Relaxed structures from a DFT study of these cases:
- a Ga dangling bond (backed by three N) with added Cl near the interface of SiO2 on the polar faces of GaN
- a Ga dangling bond (backed by three N) near the interface of SiO2 on the polar faces of GaN

They can include metastable forms and reference structures, such as a clean host or a free molecule. Learned potentials proposed many of the starting structures, and made any amorphous part.

A periodic cell (ClGa79H5N75O73Si33, charge +1, net moment 1 μB), relaxed in HSE06:
266
Lattice="11.4786 0 0 -0.4415 11.4701 0 0.483 -0.349 25.1699" pbc="T T T"
N 2.311 8.864 0.448
N 8.464 7.22 0.515
N 4.602 11.128 0.616
N 9.388 4.199 0.709
N 3.232 5.747 0.723
N 0.126 6.494 0.728
N 5.417 8.027 0.696
N 6.254 4.894 0.752
N 10.716 9.579 0.833
N 1.897 0.474 0.863
N 10.32 1.203 0.917
N 7.203 1.939 0.908
N 1.018 3.483 0.861
N 7.726 10.367 0.859
N 4.119 2.735 0.976
Ga 4.08 9.363 1.219
Ga 8.019 5.448 1.261
Ga 1.889 7.077 1.261
Ga 10.259 7.751 1.251
Ga 7.204 8.562 1.326
Ga 1.035 10.102 1.318
Ga 6.765 0.127 1.391
Ga 3.728 0.896 1.351
Ga 8.982 2.446 1.435
Ga 2.772 4.009 1.436
Ga 11.129 4.753 1.364
Ga 5.006 6.217 1.369
Ga 0.57 1.717 1.501
Ga 5.888 3.2 1.528
Ga 9.461 10.903 1.494
N 1.908 7.06 3.248
N 10.255 7.791 3.245
N 4.1 9.329 3.225
N 3.688 0.9 3.337
N 11.152 4.736 3.328
N 8.065 5.508 3.257
N 4.996 6.269 3.314
N 7.197 8.549 3.284
N 1.028 10.079 3.285
N 6.761 0.132 3.357
N 0.59 1.69 3.427
N 8.958 2.448 3.39
N 5.88 3.202 3.446
N 2.777 3.989 3.376
N 9.424 10.857 3.421
Ga 3.226 5.787 3.933
Ga 0.127 6.541 3.884
Ga 8.513 7.272 3.929
Ga 5.422 8.062 3.916
Ga 2.357 8.828 3.923
Ga 10.747 9.554 3.943
Ga 1.921 0.385 3.952
Ga 10.292 1.181 4.014
Ga 7.203 1.911 4.011
Ga 4.096 2.687 3.992
Ga 1.008 3.486 3.989
Ga 9.375 4.249 3.952
Ga 6.324 5.01 3.973
Ga 7.645 10.326 3.971
Ga 4.554 11.089 3.955
N 1.907 0.382 5.911
N 1.01 3.473 5.934
N 9.368 4.245 5.909
N 6.313 5.009 5.929
N 3.243 5.778 5.887
N 0.135 6.544 5.862
N 8.511 7.281 5.898
N 5.437 8.058 5.897
N 2.362 8.835 5.894
N 10.752 9.57 5.904
N 7.648 10.331 5.936
N 4.558 11.094 5.928
N 10.294 1.169 5.966
N 7.194 1.921 5.955
N 4.098 2.692 5.951
Ga 3.66 0.891 6.54
Ga 0.601 1.664 6.531
Ga 8.959 2.452 6.546
Ga 5.88 3.221 6.545
Ga 2.782 4.005 6.511
Ga 11.141 4.758 6.476
Ga 1.914 7.045 6.483
Ga 10.273 7.803 6.52
Ga 6.766 0.135 6.562
Ga 8.061 5.516 6.583
Ga 4.999 6.282 6.556
Ga 7.199 8.553 6.56
Ga 4.124 9.316 6.563
Ga 1.024 10.083 6.56
Ga 9.424 10.835 6.55
N 11.123 4.752 8.417
N 1.937 7.042 8.424
N 6.773 0.143 8.528
N 3.648 0.891 8.503
N 0.624 1.661 8.498
N 8.957 2.442 8.491
N 5.872 3.225 8.506
N 2.767 4.017 8.468
N 5.009 6.277 8.536
N 10.26 7.808 8.48
N 7.209 8.559 8.534
N 1.025 10.086 8.543
N 9.447 10.832 8.517
N 8.04 5.51 8.559
N 4.141 9.314 8.551
Ga 4.084 2.704 9.011
Ga 0.972 3.479 8.975
Ga 0.157 6.54 8.975
Ga 10.314 1.18 9.068
Ga 7.192 1.944 9.135
Ga 9.38 4.223 9.115
Ga 3.238 5.794 9.133
Ga 2.346 8.794 9.118
Ga 7.679 10.344 9.149
Ga 4.557 11.131 9.117
Ga 1.91 0.387 9.223
Ga 6.279 4.984 9.238
Ga 8.517 7.285 9.193
Ga 5.479 8.03 9.199
Ga 10.753 9.546 9.186
N 0.213 6.586 10.848
N 4.012 2.721 10.929
N 0.95 3.813 10.904
N 10.323 1.188 10.97
N 7.158 1.955 11.092
N 9.361 4.204 11.063
N 3.27 5.774 11.119
N 2.408 8.753 11.071
N 7.724 10.363 11.102
N 4.54 11.152 11.11
N 8.504 7.269 11.186
N 5.496 8.047 11.232
N 10.789 9.491 11.229
N 1.954 0.318 11.262
N 6.222 4.949 11.265
Ga 2.746 3.999 11.447
Ga 4.145 9.339 11.462
Ga 11.041 4.942 11.586
Ga 6.802 0.161 11.702
Ga 8.963 2.413 11.692
Ga 5.754 3.11 11.74
Ga 10.329 7.636 11.666
Ga 9.488 10.859 11.675
Ga 3.737 1.018 11.758
Ga 8.024 5.444 11.784
Ga 1.893 6.992 11.78
Ga 7.266 8.623 11.896
Ga 1.123 9.943 11.884
Ga 0.432 1.21 12.02
Ga 4.957 6.281 11.988
O 10.636 6.061 13.07
O 4.849 2.109 13.206
O 10.851 0.133 13.276
Cl 1.5 2.682 13.302
H 1.679 6.88 13.289
O 6.637 -0.13 13.444
O 8.979 1.97 13.446
O 8.226 5.246 13.563
O 1.444 9.727 13.644
O 7.401 8.989 13.678
O 4.763 6.358 13.802
Si 9.78 0.899 14.331
Si 9.627 5.562 14.271
Si 7.023 10.381 14.43
Si 4.932 2.45 14.827
O 6.037 3.647 14.911
O 3.133 8.067 14.914
Si 2.341 9.476 14.948
O 8.407 11.162 14.866
O 10.204 4.255 15.002
O 3.482 10.64 14.961
Si 3.884 6.654 15.133
O 3.483 2.967 15.319
O 2.747 5.471 15.261
O 9.605 6.82 15.282
O 10.611 1.68 15.475
O 5.365 1.196 15.726
O 6.019 10.229 15.7
Si 10.881 3.196 16.019
O 0.976 3.515 15.952
Si 2.493 4.054 16.007
O 7.353 5.842 16.027
Si 4.667 11.081 15.983
Si 6.76 4.322 16.201
O 1.476 9.551 16.291
Si 8.504 6.935 16.452
O 4.711 6.735 16.561
O 7.88 3.291 16.723
O 8.17 8.51 16.67
O 10.465 9.875 16.874
O 5.632 4.453 17.354
O 10.289 3.311 17.529
O 2.801 4.202 17.548
Si 0.459 9.588 17.52
Si 8.989 9.644 17.509
O 4.176 10.822 17.493
O 8.072 10.96 17.707
Si 5.256 5.941 17.897
O 9.106 6.443 17.867
Si 8.758 3.188 18.091
O 0.503 8.163 18.307
O 0.889 10.79 18.533
O 6.604 6.47 18.673
O 8.498 1.809 18.862
Si 4.835 -0.177 19.03
Si 7.968 0.295 19.02
Si 2.786 4.899 18.985
O 4.105 5.848 19.023
O 9.348 9.188 19.024
O 8.301 4.364 19.115
Si 8.12 5.976 19.07
O 6.381 0.239 19.157
O 1.47 5.808 19.2
O 3.971 1.172 19.288
Si 0.975 7.297 19.597
O 2.873 3.657 19.988
O 3.982 10.052 20.007
Si 1.169 -0.143 20.063
O 2.246 8.042 20.248
O 1.63 1.392 20.291
Si 3.104 2.097 20.305
Si 9.41 10.101 20.368
O 8.119 11.063 20.359
O 8.591 6.628 20.458
O 10.665 11.109 20.47
O 11.219 7.12 20.647
Si 2.839 9.373 20.946
O 1.64 10.45 21.059
Si 9.763 7.364 21.298
O 9.484 8.949 21.483
O 3.941 2.185 21.681
O 5.361 0.055 22.344
O 3.236 8.935 22.465
Si 4.83 1.485 22.812
O 9.652 6.76 22.822
O 5.728 8.97 23.421
O 4.942 4.509 23.499
O 1.136 7.65 23.53
O 9.794 2.241 23.63
O 6.032 2.258 23.582
O 11.068 4.606 23.553
O 2.343 5.047 23.572
O 8.373 4.424 23.651
O 6.977 6.574 23.664
O 7.796 -0.238 23.83
O 1.131 1.189 23.754
O 4.275 6.931 23.82
O 8.318 8.645 23.844
Si 2.302 8.703 23.788
Ga 5.612 10.71 23.782
O 9.916 10.658 23.85
Ga 0.779 5.901 23.932
Si 8.53 7.059 23.944
O 1.659 10.202 23.893
O 3.709 1.032 23.965
Ga 6.612 4.016 23.963
Ga 10.863 0.899 24.107
Si 9.802 3.779 24.053
Si 3.79 5.397 24.093
Si 5.741 7.57 24.094
Si 2.323 0.281 24.273
Si 8.451 10.175 24.26
H 1.51 3.078 25.009
H 11.144 9.354 24.989
H 7.655 1.553 25.054
H 4.688 2.404 25.131

A periodic cell (ClGa79H5N75O73Si33, charge -1, net moment 1 μB), relaxed in HSE06:
266
Lattice="11.4786 0 0 -0.4415 11.4701 0 0.483 -0.349 25.1699" pbc="T T T"
N 2.306 8.882 0.433
N 8.46 7.238 0.509
N 4.599 11.149 0.603
N 9.385 4.216 0.694
N 6.254 4.911 0.739
N 3.231 5.765 0.707
N 0.122 6.51 0.714
N 5.417 8.046 0.684
N 1.892 0.491 0.848
N 1.015 3.5 0.844
N 10.711 9.595 0.822
N 7.722 10.387 0.845
N 10.315 1.222 0.903
N 7.202 1.957 0.894
N 4.119 2.752 0.959
Ga 4.078 9.381 1.216
Ga 8.018 5.464 1.267
Ga 1.886 7.092 1.26
Ga 10.258 7.767 1.255
Ga 7.202 8.581 1.329
Ga 1.03 10.119 1.317
Ga 6.762 0.147 1.392
Ga 3.723 0.915 1.352
Ga 8.98 2.465 1.439
Ga 2.771 4.025 1.427
Ga 11.126 4.769 1.363
Ga 5.005 6.234 1.367
Ga 0.566 1.736 1.497
Ga 5.888 3.217 1.524
Ga 9.457 10.921 1.491
N 1.906 7.07 3.233
N 10.255 7.8 3.235
N 4.102 9.343 3.206
N 6.763 0.149 3.344
N 3.688 0.915 3.321
N 11.151 4.749 3.313
N 8.067 5.52 3.251
N 4.999 6.282 3.303
N 7.199 8.564 3.276
N 1.027 10.093 3.271
N 0.588 1.705 3.41
N 8.959 2.465 3.382
N 5.883 3.217 3.431
N 2.776 4.004 3.354
N 9.422 10.873 3.406
Ga 3.227 5.797 3.939
Ga 0.127 6.549 3.896
Ga 8.513 7.284 3.938
Ga 5.423 8.075 3.921
Ga 2.36 8.838 3.916
Ga 10.742 9.566 3.941
Ga 1.918 0.403 3.955
Ga 10.293 1.196 4.023
Ga 7.203 1.927 4.02
Ga 4.097 2.707 3.991
Ga 1.009 3.501 3.99
Ga 9.381 4.262 3.97
Ga 6.326 5.022 3.983
Ga 7.645 10.342 3.979
Ga 4.555 11.103 3.953
N 1.905 0.399 5.896
N 4.1 2.714 5.928
N 1.014 3.486 5.913
N 9.381 4.255 5.915
N 6.321 5.018 5.924
N 3.248 5.784 5.875
N 0.137 6.543 5.857
N 8.513 7.289 5.894
N 5.442 8.07 5.885
N 2.37 8.84 5.864
N 10.744 9.574 5.882
N 7.651 10.343 5.928
N 4.564 11.104 5.903
N 10.295 1.181 5.956
N 7.195 1.934 5.952
Ga 3.671 0.912 6.526
Ga 2.776 4.012 6.538
Ga 11.159 4.753 6.522
Ga 1.919 7.053 6.488
Ga 10.278 7.807 6.532
Ga 1.023 10.084 6.534
Ga 6.767 0.146 6.577
Ga 0.6 1.693 6.553
Ga 8.962 2.46 6.568
Ga 5.875 3.232 6.566
Ga 8.069 5.522 6.603
Ga 5.003 6.292 6.568
Ga 7.203 8.565 6.574
Ga 4.128 9.331 6.566
Ga 9.428 10.847 6.563
N 1.942 7.047 8.406
N 6.774 0.15 8.523
N 3.668 0.916 8.452
N 0.623 1.69 8.489
N 8.961 2.445 8.498
N 5.868 3.236 8.508
N 2.764 4.026 8.464
N 11.154 4.734 8.452
N 5.021 6.289 8.522
N 10.268 7.804 8.475
N 7.217 8.569 8.531
N 4.147 9.331 8.531
N 1.021 10.066 8.475
N 9.451 10.841 8.51
N 8.055 5.511 8.563
Ga 0.172 6.535 8.991
Ga 1.924 0.372 9.123
Ga 10.324 1.183 9.102
Ga 4.065 2.725 9.069
Ga 1.018 3.493 9.143
Ga 9.4 4.222 9.149
Ga 2.349 8.801 9.11
Ga 4.547 11.158 9.131
Ga 7.19 1.953 9.153
Ga 3.242 5.788 9.155
Ga 8.524 7.293 9.207
Ga 5.479 8.043 9.211
Ga 10.76 9.552 9.193
Ga 7.685 10.357 9.179
Ga 6.282 4.993 9.252
N 0.235 6.539 10.855
N 1.938 0.325 11.047
N 10.359 1.191 11.008
N 4.002 2.746 10.952
N 2.393 8.799 11.044
N 7.168 1.961 11.091
N 0.971 3.508 11.11
N 9.39 4.199 11.088
N 3.271 5.815 11.069
N 7.736 10.388 11.109
N 4.513 11.186 11.105
N 8.518 7.28 11.187
N 5.502 8.078 11.229
N 10.793 9.477 11.192
N 6.238 4.964 11.258
Ga 4.134 9.369 11.454
Ga 11.147 4.854 11.59
Ga 10.364 7.612 11.649
Ga 6.783 0.173 11.712
Ga 0.64 1.656 11.65
Ga 8.98 2.392 11.714
Ga 5.737 3.114 11.735
Ga 9.535 10.881 11.735
Ga 3.64 1.053 11.759
Ga 2.767 4.046 11.815
Ga 8.046 5.448 11.778
Ga 1.918 7.019 11.755
Ga 1.093 10.038 11.831
Ga 7.282 8.652 11.906
Ga 4.935 6.288 11.96
O 10.666 6.027 13.065
O 4.974 2.127 13.219
H 1.714 6.941 13.268
O 10.583 -0.134 13.399
O 6.088 11.228 13.423
O 8.899 1.923 13.458
Cl 1.794 1.583 13.59
O 8.217 5.316 13.57
O 1.474 9.697 13.575
O 7.426 8.986 13.704
O 4.771 6.422 13.79
Si 9.669 0.813 14.345
Si 9.642 5.564 14.251
Si 6.947 10.349 14.455
Si 4.988 2.47 14.813
O 6.103 3.656 14.929
Si 2.308 9.495 14.916
O 10.155 4.229 14.982
O 3.149 8.113 14.968
O 3.396 10.702 15.005
O 8.183 11.244 15.041
Si 3.894 6.688 15.119
O 3.563 3.022 15.336
O 2.75 5.519 15.278
O 9.643 6.804 15.3
O 10.55 1.638 15.453
O 5.382 1.199 15.729
O 5.903 10.144 15.695
O 0.975 3.493 15.775
Si 10.883 3.149 15.937
Si 2.481 4.06 15.927
Si 4.625 11.094 15.979
O 7.378 5.837 16.069
Si 6.794 4.314 16.221
O 1.397 9.544 16.242
O 4.747 6.734 16.548
Si 8.532 6.935 16.45
O 8.163 8.504 16.666
O 7.909 3.286 16.755
O 10.418 9.925 16.904
O 5.649 4.435 17.366
O 10.348 3.29 17.487
O 2.673 4.184 17.507
Si 0.427 9.618 17.495
Si 8.941 9.656 17.511
O 4.174 10.857 17.515
O 7.997 10.944 17.747
Si 5.267 5.929 17.877
O 9.122 6.474 17.886
Si 8.83 3.183 18.083
O 0.474 8.205 18.314
O 0.892 10.817 18.507
O 6.605 6.433 18.703
O 8.555 1.81 18.878
Si 2.745 4.9 18.924
Si 4.833 -0.139 19.037
Si 7.956 0.322 19.046
O 4.077 5.83 18.967
O 9.299 9.186 19.029
O 8.384 4.364 19.117
Si 8.138 5.969 19.071
O 6.368 0.314 19.209
O 1.452 5.837 19.182
O 3.948 1.196 19.291
Si 0.967 7.325 19.582
Si 1.158 -0.128 20.036
O 2.844 3.678 19.961
O 3.985 10.085 20.017
O 2.246 8.065 20.23
O 1.606 1.409 20.287
Si 3.078 2.125 20.295
Si 9.392 10.107 20.361
O 8.108 11.079 20.385
O 10.655 11.109 20.438
O 8.594 6.626 20.468
O 11.223 7.14 20.651
Si 2.833 9.396 20.933
O 1.628 10.467 21.039
Si 9.764 7.375 21.297
O 9.485 8.961 21.482
O 3.917 2.213 21.673
O 5.348 0.077 22.34
O 3.226 8.954 22.453
Si 4.814 1.509 22.799
O 9.656 6.78 22.826
O 5.725 8.992 23.41
O 4.941 4.534 23.483
O 11.065 4.623 23.537
O 1.131 7.67 23.518
O 6.022 2.282 23.559
O 9.797 2.261 23.609
O 8.369 4.434 23.63
O 2.343 5.075 23.555
O 1.123 1.204 23.737
O 6.977 6.596 23.653
O 7.791 -0.221 23.81
O 4.277 6.953 23.805
Si 2.296 8.723 23.781
O 8.315 8.665 23.832
Ga 5.604 10.733 23.78
O 9.908 10.679 23.832
Ga 0.774 5.919 23.927
Si 8.529 7.082 23.943
O 1.653 10.223 23.876
O 3.696 1.059 23.951
Si 9.798 3.797 24.043
Ga 6.608 4.036 23.96
Ga 10.857 0.918 24.103
Si 3.789 5.42 24.083
Si 5.741 7.592 24.088
Si 2.315 0.3 24.264
Si 8.445 10.196 24.251
H 7.66 1.57 25.041
H 1.505 3.094 24.993
H 11.14 9.366 24.977
H 4.689 2.418 25.116

A periodic cell (ClGa79H5N75O73Si33, charge -2), relaxed in HSE06:
266
Lattice="11.4786 0 0 -0.4415 11.4701 0 0.483 -0.349 25.1699" pbc="T T T"
N 2.313 8.886 0.425
N 8.468 7.243 0.504
N 4.608 11.154 0.597
N 9.393 4.219 0.685
N 6.263 4.915 0.729
N 3.24 5.769 0.699
N 0.13 6.513 0.709
N 5.425 8.051 0.678
N 1.901 0.497 0.84
N 1.024 3.504 0.836
N 10.72 9.601 0.815
N 7.731 10.393 0.839
N 10.324 1.226 0.894
N 7.213 1.961 0.885
N 4.129 2.756 0.949
Ga 4.086 9.386 1.215
Ga 8.028 5.468 1.267
Ga 1.894 7.096 1.259
Ga 10.268 7.772 1.256
Ga 7.212 8.587 1.33
Ga 1.039 10.124 1.316
Ga 6.772 0.153 1.392
Ga 3.732 0.92 1.352
Ga 8.99 2.469 1.438
Ga 2.78 4.029 1.424
Ga 11.135 4.772 1.362
Ga 5.014 6.238 1.364
Ga 0.575 1.741 1.495
Ga 5.897 3.221 1.519
Ga 9.466 10.926 1.491
N 8.08 5.525 3.243
N 1.917 7.076 3.225
N 10.265 7.807 3.229
N 4.112 9.348 3.197
N 6.775 0.155 3.338
N 3.699 0.921 3.314
N 2.787 4.01 3.345
N 11.161 4.753 3.306
N 5.01 6.287 3.293
N 7.211 8.57 3.27
N 1.037 10.099 3.263
N 0.598 1.711 3.402
N 8.971 2.47 3.376
N 5.895 3.222 3.421
N 9.434 10.88 3.402
Ga 3.238 5.802 3.938
Ga 0.137 6.554 3.898
Ga 8.524 7.289 3.941
Ga 5.434 8.081 3.921
Ga 2.37 8.844 3.917
Ga 10.754 9.572 3.945
Ga 1.928 0.409 3.957
Ga 10.305 1.202 4.028
Ga 7.215 1.934 4.021
Ga 4.108 2.713 3.991
Ga 1.021 3.506 3.992
Ga 9.393 4.267 3.974
Ga 6.338 5.027 3.982
Ga 7.657 10.348 3.983
Ga 4.566 11.108 3.954
N 0.147 6.549 5.849
N 1.916 0.406 5.888
N 7.211 1.941 5.946
N 4.114 2.721 5.918
N 1.026 3.492 5.906
N 9.394 4.259 5.912
N 6.337 5.025 5.914
N 3.26 5.792 5.865
N 8.527 7.294 5.89
N 5.455 8.076 5.875
N 2.382 8.848 5.857
N 10.757 9.582 5.881
N 7.665 10.348 5.925
N 4.578 11.11 5.895
N 10.308 1.188 5.954
Ga 3.683 0.92 6.527
Ga 2.788 4.019 6.544
Ga 11.175 4.757 6.532
Ga 1.93 7.059 6.491
Ga 10.293 7.813 6.538
Ga 1.038 10.094 6.543
Ga 6.781 0.154 6.579
Ga 0.615 1.701 6.566
Ga 8.977 2.466 6.58
Ga 5.888 3.24 6.569
Ga 8.083 5.526 6.611
Ga 5.017 6.296 6.569
Ga 7.215 8.569 6.579
Ga 4.14 9.335 6.568
Ga 9.443 10.855 6.573
N 3.682 0.921 8.439
N 1.95 7.058 8.398
N 6.791 0.159 8.517
N 0.64 1.697 8.49
N 8.978 2.451 8.505
N 5.888 3.245 8.498
N 2.778 4.037 8.454
N 11.171 4.741 8.451
N 5.041 6.293 8.507
N 10.282 7.814 8.474
N 7.229 8.575 8.528
N 4.162 9.333 8.522
N 1.036 10.078 8.477
N 9.465 10.85 8.512
N 8.074 5.517 8.564
Ga 0.187 6.539 8.999
Ga 1.943 0.387 9.136
Ga 10.346 1.193 9.124
Ga 4.078 2.739 9.081
Ga 2.363 8.806 9.116
Ga 4.561 11.164 9.125
Ga 7.2 1.964 9.164
Ga 1.046 3.504 9.182
Ga 9.423 4.229 9.163
Ga 3.257 5.794 9.174
Ga 8.539 7.3 9.212
Ga 5.49 8.04 9.219
Ga 10.776 9.561 9.2
Ga 7.697 10.364 9.183
Ga 6.293 5 9.257
N 4.03 2.746 10.937
N 0.242 6.547 10.86
N 10.376 1.187 11.028
N 3.291 5.877 11.046
N 2.401 8.83 11.045
N 1.964 0.349 11.061
N 7.182 1.969 11.099
N 0.974 3.513 11.113
N 9.401 4.208 11.098
N 7.745 10.392 11.108
N 4.539 11.179 11.084
N 8.534 7.29 11.188
N 5.524 8.083 11.229
N 10.807 9.489 11.192
N 6.25 4.974 11.257
Ga 4.152 9.368 11.447
Ga 11.181 4.85 11.603
Ga 6.792 0.179 11.708
Ga 3.685 1.07 11.72
Ga 0.665 1.696 11.67
Ga 8.994 2.397 11.719
Ga 5.72 3.123 11.729
Ga 1.941 7.026 11.747
Ga 10.381 7.621 11.652
Ga 9.541 10.884 11.742
Ga 8.053 5.454 11.773
Ga 1.109 10.062 11.835
Ga 7.291 8.657 11.907
Ga 4.92 6.283 11.967
Ga 2.798 4.096 12.141
O 10.67 6.031 13.075
O 4.961 2.057 13.213
H 1.711 6.999 13.259
O 6.07 11.189 13.409
O 10.061 11.269 13.442
O 8.885 1.916 13.464
O 8.209 5.33 13.57
O 1.444 9.671 13.582
Cl 1.624 1.48 13.669
O 7.445 8.981 13.712
O 4.778 6.491 13.807
Si 9.637 5.563 14.246
Si 9.627 0.798 14.361
Si 6.93 10.332 14.456
Si 4.951 2.432 14.797
O 6.061 3.631 14.922
Si 2.277 9.488 14.921
O 10.126 4.22 14.983
O 3.103 8.102 15.028
O 3.37 10.689 15.005
O 8.562 -0.208 15.081
Si 3.889 6.695 15.133
O 2.772 5.507 15.322
O 9.63 6.791 15.314
O 3.532 2.962 15.356
O 10.504 1.626 15.476
O 5.374 1.175 15.729
O 5.872 10.106 15.684
O 0.946 3.5 15.787
Si 10.858 3.14 15.933
Si 2.468 4.034 15.915
Si 4.607 11.072 15.968
O 7.358 5.81 16.072
Si 6.76 4.29 16.209
O 1.359 9.57 16.245
Si 8.508 6.91 16.45
O 4.75 6.747 16.565
O 8.131 8.478 16.676
O 7.871 3.261 16.756
O 10.377 9.921 16.91
O 5.621 4.422 17.361
O 10.318 3.287 17.488
O 2.654 4.137 17.507
Si 0.39 9.622 17.493
Si 8.902 9.637 17.512
O 4.162 10.838 17.511
O 7.945 10.914 17.759
Si 5.247 5.915 17.878
O 9.096 6.453 17.89
Si 8.801 3.165 18.076
O 0.45 8.208 18.311
O 0.85 10.819 18.512
O 6.581 6.408 18.721
O 8.535 1.79 18.874
Si 2.719 4.877 18.908
Si 4.803 -0.143 19.027
O 4.051 5.805 18.964
O 9.271 9.175 19.032
Si 7.922 0.309 19.05
O 8.356 4.34 19.12
Si 8.116 5.946 19.074
O 6.334 0.318 19.224
O 1.429 5.827 19.156
O 3.909 1.188 19.273
Si 0.95 7.313 19.565
Si 1.127 -0.141 20.045
O 2.801 3.669 19.968
O 3.953 10.085 20.014
O 2.233 8.045 20.218
O 1.588 1.389 20.314
Si 3.055 2.116 20.291
Si 9.364 10.097 20.361
O 8.076 11.065 20.39
O 10.621 11.106 20.448
O 8.582 6.603 20.471
O 11.21 7.129 20.641
Si 2.808 9.379 20.924
O 1.588 10.433 21.036
Si 9.751 7.363 21.289
O 9.467 8.947 21.477
O 3.924 2.206 21.652
O 5.349 0.073 22.339
O 3.219 8.941 22.439
Si 4.819 1.51 22.785
O 9.656 6.777 22.823
O 5.728 8.995 23.402
O 6.03 2.285 23.538
O 4.945 4.534 23.477
O 11.071 4.627 23.528
O 2.349 5.085 23.547
O 1.127 7.677 23.518
O 9.81 2.265 23.598
O 8.375 4.429 23.618
O 6.984 6.601 23.648
O 1.13 1.205 23.727
O 7.798 -0.219 23.8
O 4.287 6.955 23.798
Si 2.299 8.725 23.778
O 8.32 8.67 23.829
Ga 5.61 10.737 23.78
O 9.914 10.683 23.821
O 3.7 1.072 23.94
Ga 0.779 5.924 23.927
Si 8.535 7.087 23.943
O 1.669 10.23 23.865
Si 9.806 3.799 24.037
Ga 6.614 4.037 23.955
Ga 10.865 0.921 24.1
Si 3.797 5.424 24.079
Si 5.749 7.597 24.084
Si 8.453 10.2 24.247
Si 2.324 0.306 24.259
H 7.672 1.572 25.032
H 1.512 3.099 24.985
H 11.147 9.37 24.971
H 4.695 2.42 25.106
